First-principles data

## MgO (halite structure), epitaxial (001) film fully strained on VN, I4/mmm phase
DFT-LDA results
remark: not checked against measurements
strain energy relative to the unstrained cell: 37.2 meV per formula unit
mean in-plane stress σ$_∥$ (tension positive): -12.6 GPa
ε$_{biaxial}$ (positive in tension): -2.81 %

## TiO$_2$:Al (rutile, 2 Al_Ti + 1 V_O in 8 f.u.), lowest-energy config. found, fully strained (101) epi film on MoO$_2$, SG P1
r2SCAN+rVV10 results
remark: not checked against measurements
strain energy relative to the unstrained cell: 138.2 meV per formula unit
mean in-plane stress σ$_∥$ (tension positive): 12.3 GPa
imposed in-plane lattice strain via the basal cell edge (+ = tensile): 6.94 %
film in-plane strain set through cell parameter c (positive in tension): -5.85 %

## perovskite SrTiO3, (001) film clamped to the lattice of LaNiO3, space group I4cm
DFT-LDA results
remark: not checked against measurements
strain energy relative to the unstrained cell: 60.1 meV per formula unit
mean in-plane stress σ$_∥$ (tension positive): -7.6 GPa
ε$_{biaxial}$ (positive in tension): -2.46 %

## perovskite SrTiO$_3$ with 4 Sr replaced by Ba in a supercell of 8 formula units, one quasi-random cell, (001) film at -1% biaxial strain, space group P42mc
r2SCAN+rVV10 results
remark: not checked against measurements; for one orientation of the dopants
strain energy relative to the unstrained cell: 5.0 meV per formula unit
mean in-plane stress σ$_∥$ (tension positive): -1.8 GPa

## CaZrO$_3$ crystallized in a perovskite lattice, (001) epitaxial film at a biaxial misfit strain of +1%, P21/m phase
r2SCAN+rVV10 results
remark: not checked against measurements
strain energy relative to the unstrained cell: 13.3 meV per formula unit
mean in-plane stress σ$_∥$ (tension positive): 3.3 GPa

## rock-salt MgO with 4 Be for Mg in 16 formula units, one quasi-random cell, (001) film at -1% biaxial strain, space group P1
r2SCAN+rVV10 results
remark: not checked against measurements
strain energy relative to the unstrained cell: 3.2 meV per formula unit
mean in-plane stress σ$_∥$ (tension positive): -2.9 GPa

## rutile-structured TiO$_2$, (101) film, in-plane lattice fixed 50% of the way from stress-free to that of RuO$_2$, P21/c structure
DFT (PBEsol) results
remark: not checked against measurements
strain energy relative to the unstrained cell: 4.4 meV per formula unit
mean in-plane stress σ$_∥$ (tension positive): -2.7 GPa
imposed in-plane lattice strain via the basal cell edge (+ = tensile): -1.38 %
film in-plane strain set through cell parameter c (positive in tension): 2.63 %

## rutile TiO2 with 2 Sc for Ti and 1 O vacancy in 8 formula units, lowest arrangement found, (101) film clamped to the lattice of RuO2, space group P1
DFT (PBEsol) results
remark: not checked against measurements
strain energy relative to the unstrained cell: 52.9 meV per formula unit
mean in-plane stress σ$_∥$ (tension positive): -9.0 GPa
imposed in-plane lattice strain via the basal cell edge (+ = tensile): -3.88 %
film in-plane strain set through cell parameter c (positive in tension): 1.66 %

## perovskite SrTiO$_3$ with 4 Sr replaced by Ca in a supercell of 8 formula units, one quasi-random cell, (001) film clamped to the lattice of SrVO3, space group Pm
DFT (PBEsol) results
remark: not checked against measurements; the perovskite cell's tilts and polarity may come from its cation order; for one orientation of the dopants
strain energy relative to the unstrained cell: 22.7 meV per formula unit

## rutile-structured TiO$_2$, (101) film, in-plane lattice fixed 25% of the way from stress-free to that of SnO$_2$, P21/c structure
DFT-LDA results
remark: not checked against measurements; its symmetry isn't settled
strain energy relative to the unstrained cell: 10.5 meV per formula unit
mean in-plane stress σ$_∥$ (tension positive): 4.5 GPa
imposed in-plane lattice strain via the basal cell edge (+ = tensile): 0.95 %
film in-plane strain set through cell parameter c (positive in tension): 2.34 %

## perovskite SrTiO$_3$ with 4 Sr replaced by Ca in a supercell of 8 formula units, one special quasirandom structure, (111) epitaxial film, biaxial misfit strain 0%, P1
r2SCAN+rVV10 results
remark: not checked against measurements; the perovskite cell's tilts and polarity may come from its cation order
strain energy relative to the unstrained cell: 2.4 meV per formula unit

## rutile TiO2 with 2 Al for Ti and 1 O vacancy in 8 formula units, lowest arrangement found, (001) film at -1% biaxial strain, space group Cm
r2SCAN+rVV10 results
remark: not checked against measurements
strain energy relative to the unstrained cell: 6.0 meV per formula unit
mean in-plane stress σ$_∥$ (tension positive): -3.3 GPa

## perovskite SrSnO3, (110) film at -2% biaxial strain, space group Pnma
DFT (PBEsol) results
remark: not checked against measurements
strain energy relative to the unstrained cell: 41.2 meV per formula unit
mean in-plane stress σ$_∥$ (tension positive): -5.5 GPa

## SrZrO$_3$ crystallized in a perovskite lattice, (001) thin film at a biaxial misfit strain of +2%, Pnma symmetry
DFT (PBEsol) results
remark: not checked against measurements
strain energy relative to the unstrained cell: 50.2 meV per formula unit
mean in-plane stress σ$_∥$ (tension positive): 5.9 GPa

## SrTiO$_3$ crystallized in a perovskite lattice, P1 film, (110) orientation, epitaxially clamped to SrMoO$_3$
DFT (PBEsol) results
remark: not checked against measurements
strain energy relative to the unstrained cell: 23.4 meV per formula unit
mean in-plane stress σ$_∥$ (tension positive): 4.2 GPa
ε$_{biaxial}$ (positive in tension): 1.50 %

## BaSnO$_3$ crystallized in a perovskite lattice, (001) epitaxial film at a biaxial misfit strain of -3%, I4/mcm phase
DFT-LDA results
remark: not checked against measurements
strain energy relative to the unstrained cell: 121.7 meV per formula unit
mean in-plane stress σ$_∥$ (tension positive): -9.9 GPa

## TiO$_2$:Al (rutile, 2 Al_Ti + 1 V_O in 16 f.u.), lowest arrangement found, (110) film at -2% biaxial strain, space group Fmm2
DFT (PBEsol) results
remark: not checked against measurements; the rutile cell can't hold a distortion that may lower it; for one orientation of the dopants
strain energy relative to the unstrained cell: 38.5 meV per formula unit
mean in-plane stress σ$_∥$ (tension positive): -10.2 GPa

## rutile-structured TiO$_2$, I212121 film in (111) orientation, strained 0% along both in-plane directions
DFT (PBEsol) results
remark: not checked against measurements; its symmetry isn't settled
strain energy relative to the unstrained cell: 0.0 meV per formula unit
mean in-plane stress σ$_∥$ (tension positive): 0.0 GPa

## TiO$_2$:Al,Ta (rutile, 1 Al_Ti + 1 Ta_Ti in 8 f.u.), lowest-energy config. found, fully strained (110) epi film on SnO$_2$, SG P1
DFT (PBEsol) results
remark: not checked against measurements; functionals give different space groups; for one orientation of the dopants
strain energy relative to the unstrained cell: 308.7 meV per formula unit
mean in-plane stress σ$_∥$ (tension positive): 18.1 GPa
imposed in-plane lattice strain via the basal cell edge (+ = tensile): 3.85 %
film in-plane strain set through cell parameter c (positive in tension): 8.90 %

## Ruddlesden-Popper phase Ba$_2$ZrO$_4$, (001) epitaxial film at a biaxial misfit strain of +2%, P42/ncm phase
DFT-LDA results
remark: not checked against measurements
strain energy relative to the unstrained cell: 61.2 meV per formula unit
mean in-plane stress σ$_∥$ (tension positive): 4.1 GPa

## rutile TiO2, (101) film strained 25% of the way to the lattice of IrO2, space group P21/c
DFT (PBEsol) results
remark: not checked against measurements; its symmetry isn't settled
strain energy relative to the unstrained cell: 0.7 meV per formula unit
mean in-plane stress σ$_∥$ (tension positive): -0.8 GPa
imposed in-plane lattice strain via the basal cell edge (+ = tensile): -0.66 %
film in-plane strain set through cell parameter c (positive in tension): 1.83 %

## perovskite SrTiO$_3$ with 1 Ti replaced by Zr in a supercell of 4 formula units, P4 film, (001) orientation, epitaxially clamped to LaNiO$_3$
r2SCAN+rVV10 results
remark: not checked against measurements; for one orientation of the dopants
strain energy relative to the unstrained cell: 121.5 meV per formula unit
mean in-plane stress σ$_∥$ (tension positive): -10.5 GPa
ε$_{biaxial}$ (positive in tension): -3.72 %

## rutile TiO2, (111) film strained 50% of the way to the lattice of RhO2, space group Imma
DFT (PBEsol) results
remark: not checked against measurements
strain energy relative to the unstrained cell: 6.6 meV per formula unit
mean in-plane stress σ$_∥$ (tension positive): -2.4 GPa
imposed in-plane lattice strain via the basal cell edge (+ = tensile): -1.37 %
film in-plane strain set through cell parameter c (positive in tension): 2.39 %

## LaScO$_3$ crystallized in a perovskite lattice, (110) thin film at a biaxial misfit strain of +2%, Pnma symmetry
r2SCAN+rVV10 results
remark: not checked against measurements
strain energy relative to the unstrained cell: 28.7 meV per formula unit
mean in-plane stress σ$_∥$ (tension positive): 4.0 GPa

## perovskite SrTiO$_3$ with 3 Sr replaced by Ba in a supercell of 4 formula units, lowest arrangement found, (001) film at +2% biaxial strain, space group Pmm2
r2SCAN+rVV10 results
remark: not checked against measurements; for one orientation of the dopants
strain energy relative to the unstrained cell: 20.3 meV per formula unit
mean in-plane stress σ$_∥$ (tension positive): 2.8 GPa

## TiO$_2$ in the rutile structure with Hf occupying 1 of the Ti sites in 8 formula units, (110) epilayer, biaxial strain +2%, SG Cm
DFT-LDA results
remark: not checked against measurements; for one orientation of the dopants; its symmetry isn't settled
strain energy relative to the unstrained cell: 33.1 meV per formula unit
mean in-plane stress σ$_∥$ (tension positive): 7.8 GPa

## TiO$_2$:Mg (rutile, 1 Mg_Ti + 1 V_O in 8 f.u.), lowest-energy config. found, fully strained (101) epi film on IrO$_2$, SG P1
DFT (PBEsol) results
remark: not checked against measurements; for one orientation of the dopants
strain energy relative to the unstrained cell: 15.3 meV per formula unit
mean in-plane stress σ$_∥$ (tension positive): -4.3 GPa
imposed in-plane lattice strain via the basal cell edge (+ = tensile): -2.97 %
film in-plane strain set through cell parameter c (positive in tension): 6.09 %

## perovskite SrTiO$_3$ with 3 Sr replaced by Ba in a supercell of 4 formula units, lowest arrangement found, (001) film clamped to the lattice of LaNiO3, space group P4mm
DFT-LDA results
remark: not checked against measurements; for one orientation of the dopants
strain energy relative to the unstrained cell: 212.8 meV per formula unit
mean in-plane stress σ$_∥$ (tension positive): -12.9 GPa
ε$_{biaxial}$ (positive in tension): -4.23 %

## Be-doped rock-salt MgO (2 Be replacing Mg in 16 formula units), one quasi-random cell, (111) film at 0% biaxial strain, space group Cm
DFT (PBEsol) results
remark: not checked against measurements
strain energy relative to the unstrained cell: 0.0 meV per formula unit
mean in-plane stress σ$_∥$ (tension positive): 0.0 GPa

## GdScO$_3$ crystallized in a perovskite lattice, (001) epitaxial film at a biaxial misfit strain of -1%, P21/m phase
DFT-LDA results
remark: not checked against measurements
strain energy relative to the unstrained cell: 12.0 meV per formula unit
mean in-plane stress σ$_∥$ (tension positive): -3.2 GPa

## TiO$_2$ in the rutile structure with Sn occupying 1 of the Ti sites in 8 formula units, (110) epi layer, fully strained to SnO$_2$, sp. gr. C1m1
DFT-LDA results
remark: not checked against measurements
strain energy relative to the unstrained cell: 243.3 meV per formula unit
mean in-plane stress σ$_∥$ (tension positive): 16.3 GPa
imposed in-plane lattice strain via the basal cell edge (+ = tensile): 3.21 %
film in-plane strain set through cell parameter c (positive in tension): 8.10 %

## rutile TiO2 with 2 Ga for Ti and 1 O vacancy in 8 formula units, lowest arrangement found, (110) film at +2% biaxial strain, space group P1
DFT-LDA results
remark: not checked against measurements; for one orientation of the dopants
strain energy relative to the unstrained cell: 32.8 meV per formula unit
mean in-plane stress σ$_∥$ (tension positive): 7.8 GPa